Crystal & Space group & Theory & Formation energy [eV per atom] \\
\hline
Nb2 O2 S6 Ti1 V1 & C2/m, no. 12 & DFT-PBEsol & -1.34 \\
Bi1 Li1 Sr1 & Pnma, no. 62 & DFT-r2SCAN & -1.01 \\